DFT results

At the MS-B86bl level, a Ga atom occupying a Si lattice site (Ga_Si) in Sc₅SiS₄ in I4/m, #87 (1 in every 4 substituted) shows an electronic density of states near the Fermi level (within about 0.4 eV) of 0.392 states/eV per atom.